Simulation summary

| formula | symmetry | system | method | remark | result |
|---|---|---|---|---|---|
| InGaZnO4 | P2/m | Hf on In's site next to a vacancy of Ga, with its cations ordered, on the In site with 6 O neighbours at a mean 2.19 Å, net spin 1 μB at charge +1 and 2 μB at charge 0, in a metastable form at charge +1 | HSE06 | may be a broken-symmetry spin state; one charge is never the lowest (negative U); from an extrapolated curve; such barriers missed their lab check, and real ones can be far lower | classical thermal barrier for hole capture from the 1D configuration-coordinate model, starting charge state 0 0.06 eV; Marcus hole-capture barrier, q = 0 0.07 eV |
| cubic gallium monoarsenide | - | Mo at the Ga position, net spin 1 μB at charge 0 and 0 μB at charge -1 | r2SCAN | the spin is unsure; one charge would lose its carrier to a band; such barriers missed their lab check, and real ones can be far lower | classical e⁻ capture barrier (CCD curve crossing, q_initial = 0) 0.06 eV; Marcus barrier for electron capture in charge state 0 0.06 eV |
| ordered Hf0.5Zr0.5O2 | No. 7 | O self-interstitial, net spin 0 μB at charge +2 and 1 μB at charge +1, in a metastable form at charge +1 | r2SCAN | one charge is never the lowest (negative U); the carrier changes its orbital on the way; the host also self-traps holes; from an extrapolated curve; such barriers missed their lab check, and real ones can be far lower | classical thermal barrier for hole capture from the 1D configuration-coordinate model, starting charge state +1 0.67 eV; Marcus hole-capture barrier, q = +1 0.75 eV |
| A-lanthanum(III) oxide | - | N at the O position, net spin 2 μB at charge +3 and 1 μB at charge +2 | DD-r²SCAN | one charge is never the lowest (negative U); the host also self-traps holes; such barriers missed their lab check, and real ones can be far lower | classical thermal barrier for hole capture from the 1D configuration-coordinate model, starting charge state +2 0.09 eV; Marcus hole-capture barrier, q = +2 0.08 eV |
| rutile titanium(IV) oxide | No. 136 | Al at the Ti position, net spin 1 μB at charge 0 and 0 μB at charge -1 | DD-r²SCAN | depends on the cell's size; such barriers missed their lab check, and real ones can be far lower | classical e⁻ capture barrier (CCD curve crossing, q_initial = 0) 0.64 eV |
| alpha-gallium mononitride | - | Cd–vacancy complex (Cd_Ga–V_Ga), net spin 1 μB at charge +1 and 0 μB at charge 0 | DD-r²SCAN | the same atoms are lower as another defect; the carrier changes its orbital on the way; such barriers missed their lab check, and real ones can be far lower | classical e⁻ capture barrier (CCD curve crossing, q_initial = +1) 0.98 eV; Marcus barrier for electron capture in charge state +1 1.08 eV; Marcus hole-capture barrier, q = 0 0.19 eV |
| C-type yttrium(III) oxide | - | O self-interstitial, net spin 1 μB at charge +1 and 0 μB at charge 0 | HSE06 | the host also self-traps holes; from an extrapolated curve; such barriers missed their lab check, and real ones can be far lower | classical thermal barrier for hole capture from the 1D configuration-coordinate model, starting charge state 0 0.07 eV; Marcus hole-capture barrier, q = 0 0.07 eV |
| c-elemental silicon | - | N–O complex (N_Si–O_i), net spin 0 μB at charge +1 and 1 μB at charge 0 | DD-r²SCAN | one vibration describes it poorly; such barriers missed their lab check, and real ones can be far lower | classical thermal barrier for hole capture from the 1D configuration-coordinate model, starting charge state 0 0.03 eV |
| beta-trisilicon tetranitride | No. 176 | C–Ti complex (C_Si–Ti_Si), net spin 0 μB at charge -2 and 1 μB at charge -3, in a metastable form at charge -2 | DD-r²SCAN | it has rearranged away from the named sites; such barriers missed their lab check, and real ones can be far lower | classical e⁻ capture barrier (CCD curve crossing, q_initial = -2) 0.62 eV; Marcus barrier for electron capture in charge state -2 0.59 eV |
| alpha-quartz germanium oxide | - | Ti at the Ge position, net spin 1 μB at charge +1 and 0 μB at charge 0 | HSE06 | the same atoms are lower as another defect; such barriers missed their lab check, and real ones can be far lower | classical e⁻ capture barrier (CCD curve crossing, q_initial = +1) 2.41 eV |
| monoclinic gallia | - | O self-interstitial, net spin 1 μB at charge -1 and 0 μB at charge -2, in a metastable form at charge -2 | HISS | one charge is never the lowest (negative U); one vibration describes it poorly; the host also self-traps holes; from an extrapolated curve; such barriers missed their lab check, and real ones can be far lower | classical thermal barrier for hole capture from the 1D configuration-coordinate model, starting charge state -2 0.61 eV |
| α-germanium | - | In–In complex (In_Ge–In_Ge), net spin 0 μB at charge 0 and 1 μB at charge -1 | HISS | the pair isn't bound at some charges; from an extrapolated curve; such barriers missed their lab check, and real ones can be far lower | classical e⁻ capture barrier (CCD curve crossing, q_initial = 0) 0.22 eV |
| alpha-aluminium oxide | No. 167 | Ag at the Al position, net spin 1 μB at charge -1 and 0 μB at charge -2 | r2SCAN | such barriers missed their lab check, and real ones can be far lower | classical e⁻ capture barrier (CCD curve crossing, q_initial = -1) 1.55 eV; Marcus barrier for electron capture in charge state -1 1.32 eV; Marcus hole-capture barrier, q = -2 0.57 eV |
| cubic boron nitride | - | C at the B position, net spin 1 μB at charge 0 and 0 μB at charge -1 | HSE06 | one charge is never the lowest (negative U); from an extrapolated curve; such barriers missed their lab check, and real ones can be far lower | classical thermal barrier for hole capture from the 1D configuration-coordinate model, starting charge state -1 1.11 eV |
| monoclinic HfO2 | P21/c | C on O's site next to Si on Hf's site, on the O site with 4 Hf neighbours at a mean 2.20 Å, net spin 1 μB at charge -1 and 0 μB at charge -2 | HSE06 | one charge is never the lowest (negative U); such barriers missed their lab check, and real ones can be far lower | classical e⁻ capture barrier (CCD curve crossing, q_initial = -1) 0.39 eV; Marcus barrier for electron capture in charge state -1 0.37 eV |
| bixbyite indium sesquioxide | - | Na at the In position, on the In site with 6 O neighbours at a mean 2.19 Å, net spin 1 μB at charge +1 and 0 μB at charge 0 | DD-r²SCAN | the same atoms are lower as another defect; the carrier changes its orbital on the way; the host also self-traps holes; from an extrapolated curve; such barriers missed their lab check, and real ones can be far lower | classical thermal barrier for hole capture from the 1D configuration-coordinate model, starting charge state 0 0.00 eV |